- PbSnMgSe3 (lead tin magnesium selenide) [I4mm, no. 107]: DFT-r2SCAN V/N 26 Å³/atom
- TaZr2S2Se4 [P3m1, no. 156]: r2SCAN+D3(BJ) V/N 24 Å³/atom
- W-Pt-Ni compound WPtNi6 [P4/mmm, no. 123]: PET-OMat-S (machine-learned potential) V/N 12 Å³/atom
- FeCoSi [Pnma]: PBEsol+DMFT maximum dynamically screened moment of a d shell in the paramagnetic state 0.776 Bohr magnetons, maximum equal-time d-shell moment 1.852 Bohr magnetons, effective mass enhancement 1.797